Calculated properties

Task: estimate the DFT-PBEsol result for the (11-20) surface of MgS2 in R-3m (3.9 Å film).
Answer: mean distance to the nearest neighbour 2.207 Å, distance between the film's outermost nuclei 2.347 Å and shortest distance between two atoms 2.107 Å

Q: What does PBEsol+D3 give for the (11$\bar{2}$0) facet of ordered In$_{0.5}$Ga$_{0.5}$P in P3m1 (10.0 Å thick)?
A: The electron affinity is 3.85 eV.

Task: estimate the DFT (r2SCAN) result for a sheet of TeCrO6 in Pm (2 layers) (remark: doubtful).
Answer: ionization energy 7.52 eV

Q: What does DFT-PBE give for ordered PbSe$_{0.5}$S$_{0.5}$ in P4/mmm?
A: The highest zone-centre vibration of the computed cell is 94.98 cm⁻¹.

Q: What does WC give for the (110) surface of zinc-blende CdSe in F-43m (13.2 Å film)?
A: The ionization energy is 5.74 eV.
In experiments on CdSe (phase not stated), the ionisation energy is 6.62 eV (single crystal, (110) face, 1x1 surface).

Task: estimate the DFT-PBEsol result for the (100) facet of TiNbO$_{4}$ (titanium niobium oxide) in Cmmm (6.6 Å thick).
Answer: surface energy 0.64 J/m2

Q: What does rev-vdW-DF2 give for a sheet of AgNO2 in Imm2 (3 layers)?
A: The electron affinity is 6.04 eV.

Task: estimate the DFT-PBEsol result for TaAsO in P21/c.
Answer: computed band gap 0.00 eV

Q: What does DFT-PBEsol give for ScAl$_{2}$Ga$_{3}$As$_{6}$ (scandium aluminum gallium arsenide) in P31m?
A: The formation energy is -0.40 eV/atom.

Q: What does DFT (r2SCAN) give for the neutral point defect V$_\text{B}$ in Ni$_{20}$B$_{6}$Sn$_{3}$ in Fm$\bar{3}$m (supercell of 29 atoms) (remark: doubtful: the moment doesn't fit the electron count, so bands are partly filled on this k-mesh)?
A: The net spin moment of the cell is 0.753 μB and the largest spin moment on one atom is 0.065 μB.

Task: estimate the LAK result for ordered Sn$_{0.5}$Ge$_{0.5}$Al$_{0.5}$In$_{0.5}$O$_{3}$ in R3 (remark: doubtful: it includes the strain energy of another functional's geometry).
Answer: energy of mixing from SnIn2GeO6 and SnAl2GeO6 in the R3 structure -26.50 meV/atom

Q: What does DFT-PBEsol give for the point defect O$_\text{N}$ in Li$_{5}$NCl$_{2}$ in R$\bar{3}$m (1 out of 4) (remark: doubtful)?
A: The net spin moment of the cell is 0.334 μB and the largest spin moment on one atom is 0.005 μB.